DFT results

compound & symmetry & method & quadrupole coupling size (Ni) [MHz] & highest NQR line (Ni) [MHz] & field gradient Vzz (Al) [×10²¹ V/m²] & field gradient's asymmetry (Al) & quadrupole coupling size (Al) [MHz] & highest NQR line (Al) [MHz] \\
\hline
NbNiAl & Imma, #74 & DFT-r2SCAN & 7.51 & 4.21 & -0.60 & 0.79 & 2.12 & 0.581 \\